Simulation summary

In2Cd3Rh6Mn (Cmmm) was studied in BEEF-vdW, where its density of states within about 0.4 eV of the Fermi level equals 0.617 states/eV per atom, its spin polarisation near the Fermi level equals 17.62 % and its largest spin moment on one atom equals 3.885 μB.
Within optB86b-vdW, Co2PdPt3Si6 (Pmm2) is found to have a density of states within about 0.4 eV of the Fermi level of 0.297 states/eV per atom.
Within LDA, HfYSb (P4/nmm) is found to have a density of states within about 0.4 eV of the Fermi level of 0.793 states/eV per atom.
W substituting for Mn in MnAl6 (Cmcm) (1 in 4) was studied in optPBE-vdW, where its density of states within about 0.4 eV of the Fermi level equals 0.380 states/eV per atom.
A neutral Ba vacancy (12-fold site) in Ba2CaAu (R3m) (28-atom cell) was studied in r²SCAN, where its density of states within about 0.4 eV of the Fermi level equals 1.059 states/eV per atom.
Within PBEsol, La substituting for Sr (site 3 of 3) in Sr7Bi3O2 (I4/mmm) (1 in 14) is found to have a density of states within about 0.4 eV of the Fermi level of 0.508 states/eV per atom.
Within mBEEF, Ga5IrZr (P4/mmm) is found to have a density of states within about 0.4 eV of the Fermi level of 0.356 states/eV per atom.
MoPt2Si3 (Pmc21) was studied in PBEsol, where its density of states within about 0.4 eV of the Fermi level equals 0.221 states/eV per atom.
A neutral Sn vacancy in Hf6RhSn2 (P-62m) (27-atom cell) was studied in r²SCAN, where its density of states within about 0.4 eV of the Fermi level equals 0.804 states/eV per atom.
Within r2SCAN+D3(BJ), Re substituting for Mo (next to 6 S) in MoVS3Te (P-6m2) (1 in 6) is found to have a density of states within about 0.4 eV of the Fermi level of 0.415 states/eV per atom, a spin polarisation near the Fermi level of -26.37 %, a net spin moment of the cell of 5.159 μB and a largest spin moment on one atom of 0.872 μB.
Within r²SCAN, the neutral gold vacancy (V_Au) in SnInAuZr (Pmmm) (32-atom cell) is found to have a density of states within about 0.4 eV of the Fermi level of 0.394 states/eV per atom.
A substitutional platinum impurity at the nickel site (Pt_Ni) (site 2 of 3) in Ni3Pd3GeSi5 (P4mm) (1 in 12) was studied in r²SCAN, where its density of states within about 0.4 eV of the Fermi level equals 0.286 states/eV per atom.
Mo15Sr (R-3m) (close pair) was studied in HSE06, where its density of states within about 0.4 eV of the Fermi level equals 0.477 states/eV per atom.
The neutral tellurium vacancy (V_Te) (site 1 of 2) in Sc8Si3Te4Se (R-3m) (32-atom cell) was studied in PBEsol, where its density of states within about 0.4 eV of the Fermi level equals 0.415 states/eV per atom.
Within PBEsol, Ga9Zr2Y (P4/mmm) (remark: doubtful) is found to have a density of states within about 0.4 eV of the Fermi level of 0.376 states/eV per atom.
A substitutional scandium impurity at the calcium site (Sc_Ca) in Rh2CaSrGe2 (P4mm) (1 in 4) was studied in MS0, where its density of states within about 0.4 eV of the Fermi level equals 0.507 states/eV per atom.